## thortveitite-type indium digermanate, Au dopant on an In site, 1 of 6 replaced
HSE06 results
lattice parameter a: 6.528 Å
unit-cell parameter b: 8.947 Å
c lattice constant: 4.964 Å
⟨d⟩ from the doped site to its 6 NNs: 2.185 Å
ΔV/V (per-atom volumes): -0.132 %